Calculated properties

We ran rev-vdW-DF2 on ZrPt2S6 (C2/m) and found that its formation energy is -0.84 eV per atom.
When LiGe2P3 (Cc) is calculated with optPBE-vdW, the formation energy is -0.20 eV per atom.